With RPBE//r²SCAN+rVV10, we obtain for the removal of one surface atom as GeO(g) on Si0.5Ge0.5(100)-(2×1):H surface (one H on each dimer atom) with 6.5 O per nm² then adsorbed (A = 1.23 nm² per surface cell) (remark: not checked against measurements; a rebuilt layer, which a real surface needn't reach; an upper bound; one random arrangement of the alloy) an energy cost of removal at the easiest site found, with any ligands abstracted from the surface of 2.82 eV.
With rev-vdW-DF2//r²SCAN+rVV10, we obtain for the removal of one surface atom as Ge(g) on initially unpassivated, dimerized germanium (100) in the buckled p(2×2) structure, after adsorbing 12.5 nitrogen atoms per nm² (A = 1.28 nm² per surface cell) (remark: not checked against measurements; a rebuilt layer, which a real surface needn't reach; an upper bound) an energy cost of removal at the easiest site found, with any ligands abstracted from the surface of 4.23 eV.
With rev-vdW-DF2//r²SCAN+rVV10, we obtain for the removal of one surface atom as ZnF2(g) on initially bare amorphous InGaZnO4 surface after substitution of 2 F for each of 3.4 O atoms per nm² (A = 1.16 nm² per surface cell) (remark: not checked against measurements; a rebuilt layer, which a real surface needn't reach; an upper bound; one patch of a glass that a learned potential made) an energy cost of removal at the easiest site found, with any ligands abstracted from the surface of 3.25 eV.
Calculations on the removal of one surface atom as H2O(g) on w-ZnO(10-10) (wurtzite) following HBr adsorption on the clean surface to θ = 8.9 nm⁻² (A = 1.34 nm² per surface cell) with rev-vdW-DF2//r²SCAN+rVV10 (remark: not checked against measurements; a rebuilt layer, which a real surface needn't reach; an upper bound) yield an energy cost of removal at the easiest site found, with any ligands abstracted from the surface of 1.78 eV.
With r²SCAN+rVV10, we obtain for the removal of one surface atom as RuF4(g) on initially bare Ru(0001), after adsorbing 11.9 F per nm² (0.76 nm² cell) (remark: not checked against measurements; an upper bound) an energy cost of removal at the easiest site found, with any ligands abstracted from the surface of 5.30 eV.
Calculations on the removal of one surface atom as SiBr2(g) on mixed H/Br-terminated Si(111), made from the one-H-per-top-Si-atom surface by replacing 5.2 H per nm² with Br (A = 1.15 nm² per surface cell) with HSE06//r²SCAN+rVV10 (remark: not checked against measurements; an upper bound) yield an energy cost of removal at the easiest site found, with any ligands abstracted from the surface of 5.73 eV.
With RPBE//r²SCAN+rVV10, we obtain for the removal of one surface atom as AlO(g) on initially bare Al(110), after adsorbing 1.1 O per nm² (0.90 nm² cell) (remark: not checked against measurements; an upper bound) an energy cost of removal at the easiest site found, with any ligands abstracted from the surface of 4.37 eV.
With HSE06//r²SCAN+rVV10, we obtain for the removal of one surface atom as H2O(g) on hydroxylated anatase TiO2(001) (4.7 nm⁻² terminal OH) with 4.7 nm⁻² adsorbed HCl (A = 1.28 nm² per surface cell) (remark: not checked against measurements; an upper bound) an energy cost of removal at the easiest site found, with any ligands abstracted from the surface of 1.09 eV.
Calculations on the removal of one surface atom as AlBr3(g) on rearranged configuration of the OH-covered amorphous Al2O3 surface after exchange of 3.6 OH groups per nm² for Br (A = 1.11 nm² per surface cell) with RPBE//r²SCAN+rVV10 (remark: not checked against measurements; a rebuilt layer, which a real surface needn't reach; an upper bound; one patch of a glass that a learned potential made) yield an energy cost of removal at the easiest site found, with any ligands abstracted from the surface of 4.57 eV.
With r²SCAN+rVV10, we obtain for the removal of one surface atom as TaO2(g) on initially bare cubic TaN(100), after replacing 7.8 N per nm² by O (A = 0.77 nm² per surface cell) (remark: not checked against measurements; a rebuilt layer, which a real surface needn't reach; an upper bound; the starting surface has a lower form) an energy cost of removal at the easiest site found, with any ligands abstracted from the surface of 9.90 eV.
Calculations on the removal of one surface atom as AlF3(g) on initially clean (10-10) surface of AlN after 4.3 N per nm² have each been replaced by 3 F (A = 0.93 nm² per surface cell) with RPBE//r²SCAN+rVV10 (remark: not checked against measurements; a rebuilt layer, which a real surface needn't reach; an upper bound) yield an energy cost of removal at the easiest site found, with any ligands abstracted from the surface of 2.46 eV.
With RPBE//r²SCAN+rVV10, we obtain for the removal of one surface atom as H2O(g) on hydroxylated monoclinic HfO2(001), with 7.6 bridging OH per nm², after adsorbing 1.9 HF per nm² (1.05 nm² cell) (remark: not checked against measurements; an upper bound) an energy cost of removal at the easiest site found, with any ligands abstracted from the surface of 0.48 eV.